First-principles data

Task: estimate the GGA-PBEsol result for RbKS in #216.
Answer: heat of formation -1.0 eV/atom

Task: estimate the GGA-PBEsol result for NS2O in #2 (remark: doubtful: it includes the strain energy of another functional's geometry).
Answer: heat of formation -0.2 eV/atom

Task: estimate the SevenNet-0 (machine-learned potential) result for Y3Zn2Al in P4/mmm.
Answer: heat of formation -0.4 eV/atom

Q: What does WC give for V2Cu3Pd3 in C222 (remark: not the ground state; doubtful: it includes the strain energy of another functional's geometry)?
A: The heat of formation is -0.1 eV/atom.

Q: What does GGA-PBEsol give for NiFe5 in P2/m (remark: doubtful)?
A: The heat of formation is 0.0 eV/atom.

Task: estimate the r²SCAN+rVV10 result for Hf3Te5Se in #146.
Answer: heat of formation -1.1 eV/atom

Q: What does vdW-DF2 give for NbRuPtCu in #47?
A: The heat of formation is -0.3 eV/atom.

Task: estimate the r²SCAN+rVV10 result for PtNi2Si3 in #123.
Answer: heat of formation -0.2 eV/atom

Q: What does GGA-PBEsol give for SnZrI6 in #148?
A: The heat of formation is -1.0 eV/atom.

Q: What does GGA-PBEsol give for SrGaAlSe4 in #125?
A: The heat of formation is -1.1 eV/atom.

Task: estimate the GGA-PBEsol result for Pt5SnSb in #123.
Answer: heat of formation -0.3 eV/atom

Q: What does r²SCAN give for YCuSnS3 in Ama2?
A: The heat of formation is -1.2 eV/atom.

Task: estimate the optB88-vdW result for Zr2Cu2Ag2InAl in #115 (remark: doubtful: it includes the strain energy of another functional's geometry).
Answer: heat of formation -0.2 eV/atom

Q: What does rVV10 give for LuScTe2BrCl in Pmm2?
A: The heat of formation is -1.6 eV/atom.

Task: estimate the TM result for LaInOSe2 in #39.
Answer: heat of formation -1.9 eV/atom

Q: What does LAK give for CaBe5As4 in #164 (remark: doubtful: it includes the strain energy of another functional's geometry)?
A: The heat of formation is -0.2 eV/atom.

Task: estimate the SCAN result for BaSr2CdTe4 in Cmmm.
Answer: heat of formation -1.5 eV/atom

Q: What does r²SCAN+SOC give for Hf2TaV3N6 in #155?
A: The heat of formation is -1.3 eV/atom.

Task: estimate the GGA-PBEsol result for CsZnSb in #194.
Answer: heat of formation -0.4 eV/atom

Q: What does PET-MAD-S 1.6 (machine-learned potential) give for Sc2Ti4C3 in C2/m?
A: The heat of formation is -0.7 eV/atom.

Q: What does PET-OMat-S (machine-learned potential) give for WV3Si3Ge in #6?
A: The heat of formation is -0.2 eV/atom.

Task: estimate the HSE result for BaSrSi4 in #71 (remark: doubtful: it includes the strain energy of another functional's geometry).
Answer: heat of formation -0.3 eV/atom

Task: estimate the r²SCAN result for CaPtGeSi2 in #107.
Answer: heat of formation -0.6 eV/atom

Task: estimate the LDA result for Ni2Cu3 in #166 (remark: doubtful: it includes the strain energy of another functional's geometry).
Answer: heat of formation 0.0 eV/atom

Task: estimate the PET-MAD-S 1.6 (machine-learned potential) result for PbSe2 in #140.
Answer: heat of formation -0.4 eV/atom

Q: What does MACE-MPA-0 (machine-learned potential) give for Nb2TiMo in Cmm2?
A: The heat of formation is 0.0 eV/atom.

Q: What does GGA-PBEsol give for Ta2MoW3 in #65?
A: The heat of formation is -0.1 eV/atom.

Q: What does rVV10 give for HfWMo2Se8 in #5?
A: The heat of formation is -0.6 eV/atom.

Q: What does WC give for ZnAl2Se4 in #111 (remark: doubtful: it includes the strain energy of another functional's geometry)?
A: The heat of formation is -0.8 eV/atom.

Q: What does vdW-DF3-opt1 give for Pd5CdSe in #123 (remark: doubtful: it includes the strain energy of another functional's geometry)?
A: The heat of formation is -0.3 eV/atom.

Task: estimate the r²SCAN result for HfNbN2 in #187 ((3,3) superlattice).
Answer: heat of formation -1.5 eV/atom

Task: estimate the r²SCAN result for AgAlSe2 in R-3m.
Answer: heat of formation -0.6 eV/atom